{"compound": "alpha-Sr2GeN2", "method": "r²SCAN", "theoretical density [g/cm^3]": 4.91, "E_compound − E_competing phases [meV atom⁻¹]": -12, "cohesive energy [eV/atom]": 4.23, "density of states at the Fermi level [per eV per atom]": 0.03}
{"compound": "Tb6Ni2Ga", "space_group": "Immm, orthorhombic", "system": "(011) surface, non-spin-polarized", "method": "r²SCAN", "surface formation energy [J/m²]": 1.14}